First-principles data

According to PET-MAD-S 1.6+D3(BJ) (machine-learned potential), SiS2 (P21/c) has a shear modulus (Hill average) of 11.31 GPa, a Young's modulus (Hill average) of 28.27 GPa and a Poisson's ratio (Hill average) of 0.250. According to PBEsol, a (1 1 0)-oriented surface of Li₈Pb₃ (C2/m, No. 12) (4.0 Å film) has a density of states within about 0.2 eV of the Fermi level of 0.245 states/eV per atom. At the r²SCAN+D3(BJ) level, neutral Bi on the Ti site (14-fold site) in Ti₃Bi (C2, No. 5) (32-atom cell, Ti-rich) shows a formation energy of 2.09 eV. At the r²SCAN+rVV10 level, BaIrNiZn (R3m, No. 160) shows a volume of 21.5 Å³/atom. According to LDA, a Ge substitutional on Sn (site 2 of 3) in MgLa₂Sn₈ (Cmmm, No. 65) (1 in 24) has a density of states within about 0.4 eV of the Fermi level of 0.490 states/eV per atom. At the r²SCAN+SOC level, a (1 1 0)-oriented surface of Nb₃In (P4/mmm, No. 123) (4.8 Å film) shows a density of states within about 0.2 eV of the Fermi level of 1.232 states/eV per atom. At the SG4 level, MoWO4F4 (C2/m) (remark: doubtful: it includes the strain energy of another functional's geometry) shows an energy of mixing from WO2F2 and MoO2F2 in the Cmcm structure of 6.302 meV/atom. According to r2SCAN, a (1 0 0)-oriented surface of Rb₂VCl₃F (Immm, No. 71) (6.3 Å film) (remark: not the ground state) has an electron affinity of 1.59 eV. At the r2SCAN level, a (100) film of BaInP (about 8 Å thick (on the ordered crystal's own axes), with Sr for the outermost Ba) (remark: doubtful) shows a density of states within about 0.2 eV of the Fermi level of 0.319 states/eV per atom. At the r2SCAN level, HfV₂Ag₂ (Cmcm, No. 63) (remark: doubtful: the cell and its end members may not have kept one structure) shows an energy of mixing from V3Ag2 and Hf3Ag2 in the I4/mmm structure of 15.03 meV/atom. At the r2SCAN level, a (1 1 0)-oriented surface of W₃GeSi₅ (I4mm, No. 107) (6.8 Å film) shows a density of states within about 0.2 eV of the Fermi level of 0.604 states/eV per atom. At the HSE06 level, NiPt7Sn8 (P-3m1) (remark: doubtful) shows a density of states within about 0.4 eV of the Fermi level of 0.270 states/eV per atom. According to HSEsol, a (1 1 0)-oriented surface of Ta₄Ru₃Al (P4/mmm, No. 123) (10.6 Å film) has a density of states within about 0.2 eV of the Fermi level of 0.364 states/eV per atom. According to LDA, La3Mo2WN6 (C2/m) (remark: doubtful: it includes the strain energy of another functional's geometry) has an energy of mixing from LaMoN2 and LaWN2 in the P4/mmm structure of -2.053 meV/atom. According to LAK, Cs3RbBr4 (Im-3m) has a calculated widest gap near the Fermi level of 4.948 eV and a calculated gap between filled and empty levels of 4.948 eV. According to r2SCAN, a neutral Pd vacancy defect in pyrite-type PdN₂ (Pa3̄, No. 205) (48-atom cell) has a mean outward shift of the defect site's first shell of neighbours of 0.097 Å and a largest shift of a host atom of 0.106 Å. At the HSE06 level, a Sr substitutional on Ca in CaAg₂Se₂ (P3̄m1, No. 164) (1 in 6) (remark: doubtful: it includes the strain energy of another functional's geometry) shows a substitution energy of -0.15 eV. According to r2SCAN, Si substituting for C (site 4 of 4) in Ti4Ta3NbC8 (P-1) (1 in 16) has a density of states within about 0.4 eV of the Fermi level of 0.305 states/eV per atom. At the HSE06 level, the (110) surface of La2PdGa (P4/mmm) (5.1 Å film) (remark: doubtful: it includes the strain energy of another functional's geometry) shows a surface energy of 0.76 J/m2. According to MS-B86bl, a (1 1 0)-oriented surface of FePd₃Cu (Cmcm, No. 63) (7.6 Å film) has a density of states within about 0.2 eV of the Fermi level of 0.584 states/eV per atom and a largest spin moment on one atom of 3.451 μB. According to r2SCAN, a (1 0 0)-oriented surface of TaNb₈ (I4/mmm, No. 139) (4.9 Å film) has a mean distance to the nearest neighbour of 2.739 Å, a distance between the film's outermost nuclei of 2.883 Å and a shortest distance between two atoms of 2.737 Å. At the PBEsol level, the (110) surface of InGeI3 (Cmcm) (8.3 Å film) shows an ionization potential of 5.48 eV. According to PBEsol, Co substituting for Zn in ilmenite-type ZnTiO3 (R-3) (1 in 8) has a net spin moment of the cell of 3 μB and a largest spin moment on one atom of 2.503 μB. At the r2SCAN level, a vanadium substitutional on Ti in Ti₆Ir₇Al₁₆ (Fm3̄m, No. 225) (1 in 6) shows a lattice constant a of 12.06 Å, a mean distance from the doped site to its 16 nearest neighbours of 3.079 Å and a change in volume per atom of -0.457 %. According to HSE06, Lu₆PS₄ (Cmcm, No. 63) has a density of states within about 0.4 eV of the Fermi level of 0.402 states/eV per atom. According to MACE-MPA-0 (machine-learned potential), Cu₅AgZnO₈ (Immm, No. 71) has a bulk modulus of 121 GPa. At the HSE06+D3(BJ) level, MnFeS2 (P-4m2) shows a density of states within about 0.2 eV of the Fermi level of 0.332 states/eV per atom, a spin polarisation near the Fermi level of 97.72 % and a largest spin moment on one atom of 3.926 μB. According to HSE06, Pb substituting for Ga (site 2 of 4) in Ga4AlP3Sb2 (Cm) (1 in 12) (remark: doubtful: it includes the strain energy of another functional's geometry) has a substitution energy of 2.10 eV. According to r²SCAN+rVV10, CaInCl₃ (Cmcm, No. 63) has a lattice constant a of 4.032 Å, a lattice constant b of 13.26 Å and a lattice constant c of 10.33 Å. According to PBEsol, Zr₅Fe₄Co (P4/mmm, No. 123) has a transverse speed of sound in a polycrystal of 2.620 km/s and an elastic Debye temperature of 353.1 K. According to MS-B86bl, a (1 0 0)-oriented surface of NbNiSi (P4/nmm, No. 129) (8.8 Å film) has a calculated band gap of 0.00 eV. According to r2SCAN, a (0 1 0)-oriented surface of Zr₃S (Cmcm, No. 63) (10.0 Å film) has a work function of 3.86 eV.